DFT results

crystal	symmetry	functional	volume [Å³ per atom]
TlAsF₆	R3̄	hybrid DFT (HSE06)	16.5